DFT results

1. Ta2MoSi (space group P4_2/mmc): hybrid DFT (HSE06) mean density of states in a window of roughly ±0.2 eV centred on EF 0.242 states/eV per atom
2. MgTa2Sn (space group P4/mmm), on the lattice of MgZr2Sn: hybrid DFT (HSE06) mean density of states in a window of roughly ±0.2 eV centred on EF 0.429 states/eV per atom, avg. Fermi velocity vF 4.820 10⁵ m/s
3. TiAgSn (space group F-43m), on the lattice of ScAgSn: DFT-PBEsol mean density of states in a window of roughly ±0.2 eV centred on EF 1.437 states/eV per atom, avg. Fermi velocity vF 1.516 10⁵ m/s, near-EF spin polarization 70.48 %, maximum local spin moment 0.653 μB, intraband plasma frequency ωp (isotropic average) 2.547 eV, orientation-averaged ρλ product 16.14 10⁻¹⁶ Ω m²
4. ordered Zr0.5Ti1.5C (space group Pm): hybrid DFT (HSE06) mean density of states in a window of roughly ±0.2 eV centred on EF 0.471 states/eV per atom
5. In5Al (space group C2/m), on the lattice of In5Sn: hybrid DFT (HSE06) mean density of states in a window of roughly ±0.2 eV centred on EF 0.447 states/eV per atom
6. HfIrRhSn (space group I-4m2): DFT-PBEsol mean density of states in a window of roughly ±0.2 eV centred on EF 0.397 states/eV per atom, avg. Fermi velocity vF 2.482 10⁵ m/s, Hill shear modulus 77.86 GPa, modulus of elasticity (Hill average) 208.2 GPa, elastic modulus C11 272.6 GPa, elastic modulus C12 177.1 GPa
7. Mn2AlGe (space group I4mm): DFT-PBEsol mean density of states in a window of roughly ±0.2 eV centred on EF 0.630 states/eV per atom, avg. Fermi velocity vF 2.030 10⁵ m/s
8. anti-CdI2-type dititanium oxide: vdW-DF2 mean density of states in a window of roughly ±0.2 eV centred on EF 0.378 states/eV per atom, avg. Fermi velocity vF 3.491 10⁵ m/s
9. CaLaPd2Sb2 (space group P-3m1): DFT-PBEsol mean density of states in a window of roughly ±0.2 eV centred on EF 0.530 states/eV per atom, Hill shear modulus 27.10 GPa, modulus of elasticity (Hill average) 71.43 GPa, elastic modulus C11 152.2 GPa, elastic modulus C12 99.10 GPa, elastic modulus C13 47.24 GPa
10. SnWSSe3 (space group P3m1): rev-vdW-DF2 mean density of states in a window of roughly ±0.2 eV centred on EF 0.267 states/eV per atom
11. RbCoSe2 (space group I-4m2): DFT-PBEsol mean density of states in a window of roughly ±0.2 eV centred on EF 0.915 states/eV per atom
12. Mg3CuS3Se (space group Cm): DFT-PBEsol mean density of states in a window of roughly ±0.2 eV centred on EF 0.509 states/eV per atom, Hill shear modulus 11.30 GPa, modulus of elasticity (Hill average) 31.88 GPa, polycrystalline Poisson's ratio ν (Hill average) 0.411, polycrystalline P-wave velocity 5.032 km/s, speed of sound (shear waves, polycrystal) 1.957 km/s
13. BaZnGa2Al (space group I-4m2), -2% uniaxial strain along [001]: r²SCAN+SOC mean density of states in a window of roughly ±0.2 eV centred on EF 0.337 states/eV per atom, energy difference ΔE with respect to the unstrained lattice 1.861 meV per atom, σ (uniaxial, tension positive) -1.415 GPa
14. Pd2PtSn (space group P4/mmm): rVV10 mean density of states in a window of roughly ±0.2 eV centred on EF 0.257 states/eV per atom, avg. Fermi velocity vF 2.799 10⁵ m/s, Hill shear modulus 57.04 GPa, modulus of elasticity (Hill average) 152.6 GPa, elastic modulus C11 212.4 GPa, elastic modulus C12 136.8 GPa
15. ScZr3 (space group P-6m2): DFT-PBEsol mean density of states in a window of roughly ±0.2 eV centred on EF 1.130 states/eV per atom, avg. Fermi velocity vF 2.289 10⁵ m/s, Hill shear modulus 41.79 GPa, modulus of elasticity (Hill average) 108.0 GPa, elastic modulus C11 147.7 GPa, elastic modulus C12 51.21 GPa
16. Rh5Au (space group P4/mmm): DFT (LDA) mean density of states in a window of roughly ±0.2 eV centred on EF 1.351 states/eV per atom
17. HfNb2 (space group P-6m2): hybrid DFT (HSE06) mean density of states in a window of roughly ±0.2 eV centred on EF 0.867 states/eV per atom, avg. Fermi velocity vF 4.166 10⁵ m/s, Hill shear modulus 29.68 GPa, modulus of elasticity (Hill average) 83.57 GPa, elastic modulus C11 227.4 GPa, elastic modulus C12 132.9 GPa
18. WAlO4 (space group Cmmm): hybrid DFT (HSE06) mean density of states in a window of roughly ±0.2 eV centred on EF 0.056 states/eV per atom
19. In2SnSTe2 (space group P3m1): hybrid DFT (HSE06) mean density of states in a window of roughly ±0.2 eV centred on EF 0.057 states/eV per atom
20. LaScSi (space group I4/mmm): DFT (r2SCAN) mean density of states in a window of roughly ±0.2 eV centred on EF 1.163 states/eV per atom, Hill shear modulus 27.86 GPa, modulus of elasticity (Hill average) 72.92 GPa, elastic modulus C11 108.6 GPa, elastic modulus C12 41.62 GPa, elastic modulus C13 36.19 GPa
21. RuB (space group P-6m2), +2% biaxial strain in the (10-10) plane, other dimensions held: hybrid DFT (HSE06) mean density of states in a window of roughly ±0.2 eV centred on EF 0.209 states/eV per atom, avg. Fermi velocity vF 8.469 10⁵ m/s, energy difference ΔE with respect to the unstrained lattice 20.39 meV per atom, avg. in-plane stress (+ = tension) 15.85 GPa
22. LaY2In (space group P4/mmm): hybrid DFT (HSE06) mean density of states in a window of roughly ±0.2 eV centred on EF 0.865 states/eV per atom, avg. Fermi velocity vF 3.176 10⁵ m/s
23. ordered Hf0.5Zr1.5Ga (space group Fmm2): DFT-PBEsol mean density of states in a window of roughly ±0.2 eV centred on EF 0.947 states/eV per atom, Hill shear modulus 59.55 GPa, modulus of elasticity (Hill average) 153.0 GPa, intraband plasma frequency ωp (isotropic average) 3.928 eV, orientation-averaged ρλ product 12.58 10⁻¹⁶ Ω m², polycrystalline Poisson's ratio ν (Hill average) 0.285
24. tetragonal perovskite SRO (space group I4/mcm), +2% uniaxial strain along [001], other dimensions held: hybrid DFT (HSE06) mean density of states in a window of roughly ±0.2 eV centred on EF 0.168 states/eV per atom, near-EF spin polarization -99.70 %, maximum local spin moment 1.260 μB, energy difference ΔE with respect to the unstrained lattice 4.576 meV per atom, σ (uniaxial, tension positive) 6.051 GPa; vs measured: unstrained SrRuO3 (perovskite, Pnma): ordered moment 1.4 μB (for Ru, neutron diffraction)
25. RhPt (space group R-3m): DFT (r2SCAN) mean density of states in a window of roughly ±0.2 eV centred on EF 1.624 states/eV per atom, avg. Fermi velocity vF 4.367 10⁵ m/s, intraband plasma frequency ωp (isotropic average) 8.775 eV, bare in-plane plasma frequency ωp,ab 8.568 eV, unscreened plasma frequency along c 9.174 eV, orientation-averaged ρλ product 3.584 10⁻¹⁶ Ω m²
26. MoCoAl2 (space group P4/mmm): hybrid DFT (HSE06) (remark: not the ground state; doubtful) mean density of states in a window of roughly ±0.2 eV centred on EF 0.551 states/eV per atom, avg. Fermi velocity vF 4.053 10⁵ m/s, elastic modulus C11 271.2 GPa, elastic modulus C12 158.0 GPa, elastic modulus C13 139.3 GPa, elastic modulus C33 284.2 GPa
27. TaRhRu (space group P6_3/mmc): WC mean density of states in a window of roughly ±0.2 eV centred on EF 0.517 states/eV per atom
28. TaNb4Mo (space group Cmmm), -1% uniaxial strain along [100]: r²SCAN+SOC mean density of states in a window of roughly ±0.2 eV centred on EF 1.172 states/eV per atom
29. ordered NbGa0.5Al1.5 (space group R-3m): DFT-PBEsol mean density of states in a window of roughly ±0.2 eV centred on EF 0.583 states/eV per atom, Hill shear modulus 91.36 GPa, modulus of elasticity (Hill average) 227.6 GPa, elastic modulus C11 264.4 GPa, elastic modulus C12 87.94 GPa, elastic modulus C13 87.21 GPa
30. ZnPt5 (space group C2/m): r²SCAN+SOC mean density of states in a window of roughly ±0.2 eV centred on EF 0.944 states/eV per atom
31. barium disilicide (space group P6/mmm): DFT-PBEsol mean density of states in a window of roughly ±0.2 eV centred on EF 0.580 states/eV per atom, avg. Fermi velocity vF 5.491 10⁵ m/s
32. NiAs-type TiAs (space group P63/mmc), +1.5% shear strain between [11-20] and [1-100]: DFT-PBEsol mean density of states in a window of roughly ±0.2 eV centred on EF 0.792 states/eV per atom, avg. Fermi velocity vF 3.017 10⁵ m/s, intraband plasma frequency ωp (isotropic average) 3.420 eV, orientation-averaged ρλ product 13.25 10⁻¹⁶ Ω m², energy difference ΔE with respect to the unstrained lattice 0.638 meV per atom, shear stress component 0.807 GPa